{"formula": "2H-aluminium nitride", "case": "substitutional Ir impurity at the Al site (IrAl), charge -1, spin 3/2, about C3v symmetry, nucleus: N with 3 Al at 1.84 to 1.85 Å and 1 Ir at 2.14 Å, 2.14 Å from the atom with the most spin, mean of 3 alike", "xc": "r²SCAN on HSE06 geometries", "quadrupole coupling eQVzz/h of ¹⁴N [MHz]": 1.63, "net spin on the atom (in its Voronoi cell) [electrons]": 0.184}